DFT results

ScTaO4 (C2/c) was studied in MACE-MPA-0 (machine-learned potential), where its energy difference ΔE with respect to the P-4m2 phase equals -91.10 meV per atom.

M-YTaO4 (C2/c) was studied in RPBE (remark: doubtful: it includes the strain energy of another functional's geometry), where its energy difference ΔE with respect to the P-4m2 phase equals -234.1 meV per atom.

Within PBEsol, trigonal ordered Cd0.5Zn0.5Te (P3m1) is found to have an energy difference ΔE with respect to the P-4m2 phase of 11.97 meV per atom.

Within r2SCAN, monoclinic ordered Hf0.5Zr0.5O2 (P2_1/c) (remark: doubtful: it includes the strain energy of another functional's geometry) is found to have an energy difference ΔE with respect to the P-4m2 phase of 8.23 meV per atom.

Within Stillinger-Weber (force field), Hg2SeTe (R3m) is found to have an energy difference ΔE with respect to the P-4m2 phase of 4.98 meV per atom.